Computed values

r2SCAN run on clean monoclinic HfO2(-111) surface, recoil ejection of O from the surface, kick 25° from the outward normal at a random open azimuth to the O atom, which has 2 O-Hf bonds to the surface and is outermost, 1.31 nm² cell at 0 K finished: mean length of its O-Hf bonds to the surface (before the kick) = 1.96 Å, QTAIM charge of the kicked O atom prior to the kick = -1.20 e, average Bader charge on the bonded Hf neighbours prior to recoil = 2.60 e
HSE06 run on an adatom of O on free-standing monolayer GaS (remark: the same atoms are lower as another defect; such sites, shapes and spins missed their lab check) finished: h_O above the outer atomic plane (q = 0) = 0.38 Å, Bader charge on O (q = 0) = -1.28 e, spin magnetic moment per supercell, charge state -1 = 1 Bohr magnetons, nearest-neighbour O–S distance in charge state -1 = 1.59 Å, h_O above the outer atomic plane (q = -1) = 0.52 Å, Bader charge on O (q = -1) = -1.28 e
ωB97M-V//ωB97X-D3(BJ) run on the gas-phase dissociative ionization e⁻ + AcOMe → OAc⁺ (rearranged) + CH3 + 2 e⁻, parent molecule: methyl acetate finished: thermochemical threshold at 0 K = 11.38 eV
ωB97M-V/C-PCM//B3LYP-D4 run on the aqueous oxidation of the Si-Si bond of SiH2(OH)-SiH3 (a cluster model of silicon) by H2O2, 3 further explicit waters, etchant at 1 mol/L, multistep oxidation (remark: this method missed its lab check; the change with temperature is unreliable) finished: lg(k/s⁻¹) per bond from Eyring theory at 80 °C and c(etchant) = 1 mol/L = -1.3
HSE06 on r²SCAN geometries run on low-density amorphous InGaZnO4 (5.24 g/cm³), O atom (bonded to 1 In, 1 Ga and 1 Zn; 2.76 Å from the defect) at an O vacancy holding two H (charge 0; as two H on metals; the missing O was bonded to 2 Ga and 1 Zn; nearest metals Ga at 1.7 Å, Ga at 1.9 Å, Zn at 3.4 Å, In at 3.9 Å and Ga at 4.1 Å) (remark: such values missed their lab check; a learned potential made the glass) finished: nuclear quadrupole coupling constant C_Q of ¹⁷O = 5.88 MHz
rev-vdW-DF2 run on IrCl(CO)3* + Al* → Ir(CO)3* + AlCl* on the Al/Ir-terminated IrAl(110) surface (remark: this method missed its lab check; only an estimate, as no saddle converged) finished: activation energy relative to the separately adsorbed reactants = 0.05 eV
optB88-vdW//rev-vdW-DF2 run on AlF2 adsorbed on the Mo (321) facet (remark: the same calculation in rev-vdW-DF2 missed its lab check) finished: E_f [reference phases: Al(s), HF(g), H2(g)] = -4.85 eV
DD-RSH-CAM run on zincblende GeSi (F-43m), substitutional La impurity at the Si site (remark: this method missed its lab check) finished: highest stable charge q = 1 e, lowest stable charge state = -1 e
RPBE run on SiO2 (P3_121), alpha-quartz lattice, isotropic in-plane tensile strain on (10-10), stress-free in the perpendicular direction (remark: past the peak, where the crystal may have given way) finished: in-plane Cauchy stress (σ1 + σ2)/2 under 19% biaxial strain = 13.4 GPa
r²SCAN+rVV10 run on Ru(0001), with a quarter layer of O in hcp hollows (2×2), reaction Ru(dmbd)(CO)3 → C9H9O3Ru* + H* (dissociative adsorption; dmbd = 2,3-dimethylbutadiene), 1.01 nm² cell finished: Bader charge of the reacting Ru atom at the transition state = 0.09 e, Bader charge of the reacting C atom at the transition state = -0.15 e, Bader charge of the reacting H atom at the transition state = -0.06 e
ωB97M-V//ωB97X-D3(BJ) run on gas-phase electron-impact dissociative ionization TaCl3Br2 + e⁻ → Cl⁺ + TaCl2Br2 + 2e⁻ (remark: not checked against measurements) finished: thermochemical threshold at 0 K = 16.45 eV
r²SCAN+rVV10 run on single K adatom on freestanding monolayer graphene with a divacancy edged by 4 alternating N and O dopants, transition-state structure for through-plane migration across the sheet (remark: the top is a crossing of two electronic states) finished: shortest K–C interatomic distance = 2.69 Å, E_def(sheet) = 2.57 eV
r²SCAN-D4//PBE0-D3(BJ) run on the gas-phase reaction Sn(iBu)4 → SnH(iBu)3 + Me2C=CH2 (remark: not checked against measurements) finished: ΔH‡_298K for a single step = 265.7 kJ mol⁻¹
r²SCAN+rVV10 run on one Sc atom on free-standing monolayer h-BN with a six-atom hole (one ring), at its final position after adsorption finished: Bader charge of Sc = 1.75 e, Hirshfeld spin population of Sc, N↑ − N↓ = 0.17 Bohr magnetons, total magnetisation = 1 Bohr magnetons, shortest Sc–N interatomic distance = 2.11 Å, shortest Sc–B interatomic distance = 2.38 Å
r2SCAN run on C (Fd-3m), Er on C's site, charge -1 finished: Er-C bond length (4 nearest C atoms) = 1.98 Å, radial force constant kr between Er and each of its 4 nearest C neighbours = 32.7 eV/Å²
ωB97M-V/SMD//B3LYP-D4 run on cleavage of the Si–C bond in Si(OH)3-CH2SiH3 (model cluster for SiC or SiCO) by aqueous OH⁻, no further explicit waters, etchant at 1 mol/L, associative path (remark: this method missed its lab check; with so few waters the separated reactants lie too high, so the etchant seems too reactive) finished: electronic part (gas phase) of the Gibbs activation barrier at 25 °C = 24.4 kJ mol⁻¹, continuum solvation contribution to ΔG‡ at 25 °C = 58.6 kJ mol⁻¹, ΔZPE‡ at 25 °C = -3.9 kJ mol⁻¹, thermal enthalpy contribution to ΔG‡ at 25 °C = -2.8 kJ mol⁻¹, entropy term (-TΔS) of the free energy barrier at 25 °C = 6.5 kJ mol⁻¹
r2SCAN run on amorphous In-Ga oxide (In:Ga = 2:1), In atom (neighbours O at 2.07, 2.11, 2.23, 2.26 and 2.30 Å; nearest metal Ga at 3.14 Å; 4.44 Å from the defect) at an O vacancy (charge +1; the missing O was bonded to 1 In and 2 Ga; nearest metals Ga at 2.0 Å, In at 2.1 Å, Ga at 2.6 Å, Ga at 2.9 Å and In at 3.6 Å) (remark: a learned potential made the glass; the structure isn't a minimum in HSE06; it may ionize in a larger cell; this form is never the stable one in HSE06) finished: l = 0 component of the spin population in the atom's PAW augmentation sphere = 0.016 electrons, p-electron spin moment of the atom within its PAW sphere = 0.004 electrons, local d spin magnetization in the PAW sphere = 0.000 electrons
r²SCAN+rVV10//rev-vdW-DF2 run on SiHF3 surface species on an WSi2(112) slab (tetragonal, Si-terminated) (remark: the same calculation in rev-vdW-DF2 missed its lab check on binding energies) finished: ΔG_ads (harmonic approximation, 200 °C, 10 Pa) = 0.83 eV, ΔG_ads (harmonic approximation, 300 °C, 10 Pa) = 1.05 eV, ΔG_ads (harmonic approximation, 400 °C, 10 Pa) = 1.26 eV
r2SCAN run on amorphous Ga2O3, O atom (bonded to 3 Ga; 3.99 Å from the defect) at interstitial H (charge -1; as a hydroxyl; nearest metals Ga at 2.6 Å, Ga at 2.6 Å, Ga at 2.8 Å, Ga at 2.9 Å and Ga at 3.1 Å) (remark: not checked against measurements; a learned potential made the glass; metals trap two of the electrons, and in HSE06 such forms are almost never as stable as charge +1; includes a lasting rearrangement of the glass; without the cell's charged background, about 0.2 eV higher per unit of positive charge; with the core hole its sign may differ) finished: O 1s binding energy shift in the initial-state approximation, relative to the O mean in the pristine film = -0.39 eV, initial-state O 1s core-level binding energy shift relative to the same atom in the defect-free structure = 0.06 eV
PBEsol on HSE06 geometries run on (11-20) 4H-SiC with a nitrided SiO2 dielectric, C dangling bond (backed by three Si) (charge 0; spin moment 1 μB; 0.8 Å into the 4H-SiC from the interface; nearest its centre are C at 0.0 Å, Si at 1.8 Å and Si at 1.9 Å) in a stack (remark: atoms' shifts narrowly missed their lab check; one small model of the interface) finished: defect-induced initial-state O 1s CLS of a single atom at 3.0 Å from the centre of the defect = -0.02 eV, defect-induced initial-state C 1s binding-energy shift averaged over 2 atoms 3.1 Å from the defect center = 0.01 eV, defect-induced initial-state N 1s CLS of a single atom at 3.2 Å from the centre of the defect = 0.00 eV, defect-induced initial-state Si 2p CLS of a single atom at 3.3 Å from the centre of the defect = -0.01 eV, defect-induced initial-state O 1s binding-energy shift averaged over 2 atoms 3.3 Å from the defect center = -0.04 eV, defect-induced initial-state Si 2p CLS of a single atom at 3.4 Å from the centre of the defect = 0.01 eV
HSE06 on r²SCAN geometries run on GaAs (F-43m), Ni_i at the As-terminated core of the 90° Shockley partial, Burgers vector 1/6⟨112⟩, line along ⟨110⟩, glide plane (111), core structure: glide set, with the double-period reconstruction, one defect per 16.0 Å of line (remark: the same calculation in r2SCAN missed its lab check in Si; includes the potential of a charged line, which depends on the cell) finished: defect–dislocation binding energy at midgap EF, q = -1 at the core and q = 0 in the bulk, positive for attraction = 1.07 eV
HSE06+rVV10 on r²SCAN+rVV10 geometries run on single Ti atom on freestanding pristine monolayer MoSe2 in the 1H phase (remark: the same calculation in r2SCAN+rVV10 missed its lab check; a lower state that displaces an atom of the sheet isn't counted) finished: binding strength at the deepest site, measured from the isolated atom (positive if bound) = 2.71 eV
r²SCAN with a full core hole run on amorphous In-Ga-Zn oxide (In:Ga:Zn = 5:1:6), O atom (of a hydroxyl; neighbours Zn at 2.01 Å (which has 4 O), In at 2.17 Å (5 O), Zn at 2.32 Å (5 O); H at 0.990 Å; 0.99 Å from the defect) at interstitial H (charge +1; as a hydroxyl; nearest metals Zn at 2.4 Å, Zn at 2.4 Å, In at 2.5 Å, Zn at 2.8 Å and In at 2.9 Å) (remark: such values missed their lab check; a learned potential made the glass) finished: change in oxygen K-edge X-ray absorption onset energy from that of the same atom without the defect = 1.92 eV, O K-edge NEXAFS centroid shift referenced to the same atom without the defect = 1.57 eV
a collision-limit estimate on ωB97M-V//PBE0-D3(BJ) run on gas-phase reaction [Ga(NH2)3]2 → 2 Ga(NH2)3 (remark: not checked against measurements) finished: upper bound on log10(k∞/s⁻¹) at 200 °C = 1.2, upper bound on log10(k∞/s⁻¹) at 300 °C = 4.3, upper bound on log10(k∞/s⁻¹) at 400 °C = 6.5